Formula, Case, Functional, Remark, Result
amorphous In-Ga mixed oxide with a molar In-to-Ga ratio of 1:2, "Ga atom (neighbours O at 1.87, 1.92, 1.96 and 2.00 Å; H at 1.70 Å; nearest metal In at 3.05 Å; 1.7 Å from the defect) at an O vacancy with one H 2.7 Å away (charge -1; as H on metal; the missing O was bonded to 1 In and 2 Ga; the metals nearest to the vacant site are Ga at 0.8 Å, In at 2.3 Å, Ga at 2.8 Å, Ga at 3.2 Å and Ga at 3.5 Å)", HSE06 on r²SCAN geometries, "such values missed their lab check; a learned potential made the glass; metals trap two of the electrons, and in HSE06 such forms are almost never as stable as charge +1", ⁷¹Ga C_Q 29.5 MHz; EFG asymmetry parameter η 0.06
"amorphous mixed oxide of indium, gallium and zinc in the atomic proportions 2:3:1", "Ga atom (bonded to 5 O; 3.92 Å from the defect) at an O vacancy with one H 2.9 Å away (charge -1; as H on metal; the missing O was bonded to 2 In and 2 Ga; the metals nearest to the vacant site are Zn at 0.9 Å, In at 2.2 Å, In at 2.4 Å, Ga at 2.6 Å and Zn at 3.4 Å)", LAK on r²SCAN geometries, "such values missed their lab check; a learned potential made the glass; metals trap two of the electrons, and in HSE06 such forms are almost never as stable as charge +1", ⁷¹Ga C_Q 15.4 MHz
amorphous Ga-Zn mixed oxide with a molar Ga-to-Zn ratio of 1:1, "Ga atom (bonded to 4 O; 3.95 Å from the defect) at interstitial H (charge -1; as H on metal; nearest metals Zn at 1.7 Å, Zn at 1.7 Å, Ga at 2.6 Å, Ga at 3.0 Å and Zn at 3.4 Å)", LAK on r²SCAN geometries, such values missed their lab check; a learned potential made the glass; the structure isn't a minimum in HSE06; usually not the lowest form at this charge, ⁷¹Ga C_Q 16.3 MHz
amorphous Ga-Zn mixed oxide with a molar Ga-to-Zn ratio of 1:2, "Ga atom (bonded to 4 O at 1.86 to 1.89 Å), undefected host, quenched structure no. 3", r²SCAN with semicore states, such values missed their lab check; a learned potential made the glass, ⁷¹Ga C_Q -4.5 MHz
amorphous In-Ga mixed oxide with a molar In-to-Ga ratio of 2:1, "Ga atom (with a share of the trapped electrons; neighbours O at 1.85, 1.87 and 1.92 Å; nearest metal In at 2.68 Å; 1.71 Å from the defect) at an O vacancy (charge 0; the missing O was bonded to 2 In and 2 Ga; nearest metals In at 1.7 Å, Ga at 1.7 Å, In at 2.1 Å, Ga at 2.9 Å and Ga at 3.6 Å)", r2SCAN meta-GGA, "such values missed their lab check; a learned potential made the glass; includes a lasting rearrangement of the glass; the sign means little, as η is near 1", ⁷¹Ga C_Q 13.5 MHz; EFG asymmetry parameter η 0.87
amorphous In-Ga-Zn oxide (In:Ga:Zn = 3:2:1), "Ga atom (bonded to 5 O; 3.53 Å from the defect) at an O vacancy with one H 3.5 Å away (charge -1; as H on metal; the missing O was bonded to 1 Ga and 3 Zn; the metals nearest to the vacant site are Zn at 1.5 Å, Ga at 1.7 Å, Zn at 2.0 Å, In at 3.3 Å and Ga at 3.5 Å)", HSE06 on r²SCAN geometries, "such values missed their lab check; a learned potential made the glass; metals trap two of the electrons, and in HSE06 such forms are almost never as stable as charge +1", ⁷¹Ga C_Q -6.6 MHz
amorphous Ga-Zn mixed oxide with a molar Ga-to-Zn ratio of 2:1, "Ga atom (bonded to 5 O; 3.93 Å from the defect) at an O vacancy (charge +2; the missing O was bonded to 2 Ga and 1 Zn; nearest metals Zn at 1.9 Å, Ga at 1.9 Å, Ga at 3.0 Å, Zn at 3.3 Å and Ga at 3.5 Å)", LAK on r²SCAN geometries, "such values missed their lab check; a learned potential made the glass; the sign means little, as η is near 1", ⁷¹Ga C_Q -10.4 MHz
amorphous In-Ga mixed oxide with a molar In-to-Ga ratio of 1:5, "Ga atom (bonded to 4 O; to 5 O without the defect; 3.56 Å from the defect) at an O vacancy (charge 0; the missing O was bonded to 1 In and 2 Ga; nearest metals In at 1.4 Å, Ga at 1.5 Å, Ga at 2.5 Å, In at 3.4 Å and Ga at 3.6 Å)", r2SCAN meta-GGA, "such values missed their lab check; a learned potential made the glass; the sign means little, as η is near 1", ⁷¹Ga C_Q 11.8 MHz; EFG asymmetry parameter η 0.97
"amorphous mixed oxide of indium, gallium and zinc in the atomic proportions 1:1:4", "Ga atom (bonded to 4 O; 3.17 Å from the defect) at an O vacancy (charge +2; the missing O was bonded to 1 In, 1 Ga and 2 Zn; nearest metals Zn at 2.6 Å, In at 2.6 Å, Ga at 2.7 Å, Zn at 2.8 Å and Ga at 3.2 Å)", HSE06 on r²SCAN geometries, such values missed their lab check; a learned potential made the glass, ⁷¹Ga C_Q 17.9 MHz
amorphous In-Ga-Zn oxide (In:Ga:Zn = 1:4:1), "Ga atom (bonded to 5 O and 1 H; to 6 O without the defect; 1.93 Å from the defect) at an O vacancy holding one H (charge -1; as H on metal; the missing O was bonded to 1 In and 3 Ga; nearest metals Ga at 1.8 Å, Ga at 2.0 Å, In at 2.5 Å, Ga at 2.5 Å and Ga at 3.1 Å)", LAK on r²SCAN geometries, "such values missed their lab check; a learned potential made the glass; metals trap two of the electrons, and in HSE06 such forms are almost never as stable as charge +1", ⁷¹Ga C_Q -9.5 MHz
amorphous Ga2O3, "Ga atom (with a share of the trapped electrons; neighbours O at 1.87, 1.87 and 1.92 Å; nearest metal Ga at 2.33 Å; 2.49 Å from the defect) at interstitial H (charge -1; as a hydroxyl; nearest metals Ga at 2.5 Å, Ga at 2.5 Å, Ga at 2.8 Å, Ga at 2.9 Å and Ga at 3.1 Å)", HSE06 on r²SCAN geometries, such values missed their lab check; a learned potential made the glass; metals trap two of the electrons, ⁷¹Ga C_Q -25.2 MHz; EFG asymmetry parameter η 0.37
"amorphous mixed oxide of indium, gallium and zinc in the atomic proportions 1:2:1", "Ga atom (bonded to 5 O; to 4 O without the defect; 2.43 Å from the defect) at interstitial H (charge +1; as a hydroxyl; nearest metals Ga at 2.4 Å, Ga at 2.4 Å, Zn at 2.6 Å, Zn at 2.7 Å and In at 2.8 Å)", HSE06 on r²SCAN geometries, such values missed their lab check; a learned potential made the glass, ⁷¹Ga C_Q 20.6 MHz
amorphous Ga-Zn mixed oxide with a molar Ga-to-Zn ratio of 5:1, "Ga atom (bonded to 5 O; 3.44 Å from the defect) at an O vacancy (charge 0; the missing O was bonded to 3 Ga; nearest metals Ga at 1.5 Å, Ga at 1.5 Å, Ga at 2.0 Å, Ga at 3.2 Å and Zn at 3.3 Å)", HSE06 on r²SCAN geometries, such values missed their lab check; a learned potential made the glass, ⁷¹Ga C_Q 26.9 MHz
"amorphous mixed oxide of indium, gallium and zinc in the atomic proportions 2:1:3", "Ga atom (bonded to 4 O; 3.21 Å from the defect) at an O vacancy holding one H (charge +1; as H on metal; the missing O was bonded to 3 In; nearest metals In at 2.1 Å, In at 2.2 Å, In at 2.6 Å, Ga at 2.7 Å and Ga at 3.2 Å)", LAK on r²SCAN geometries, such values missed their lab check; a learned potential made the glass, ⁷¹Ga C_Q -22.2 MHz
"amorphous mixed oxide of indium, gallium and zinc in the atomic proportions 1:3:6", "Ga atom (bonded to 4 O; to 5 O without the defect; 3.36 Å from the defect) at interstitial H (charge -1; as a hydroxyl; nearest metals Zn at 2.5 Å, Zn at 2.6 Å, In at 2.7 Å, In at 2.8 Å and In at 3.1 Å)", LAK on r²SCAN geometries, "such values missed their lab check; a learned potential made the glass; metals trap two of the electrons, and in HSE06 such forms are almost never as stable as charge +1", ⁷¹Ga C_Q -15.0 MHz
"amorphous mixed oxide of indium, gallium and zinc in the atomic proportions 1:1:2", "Ga atom (bonded to 4 O; 3.28 Å from the defect) at an O vacancy (charge +2; the missing O was bonded to 1 Ga and 2 Zn; nearest metals Zn at 2.4 Å, Zn at 2.5 Å, Ga at 3.0 Å, Zn at 3.1 Å and Ga at 3.3 Å)", LAK on r²SCAN geometries, such values missed their lab check; a learned potential made the glass, ⁷¹Ga C_Q 7.6 MHz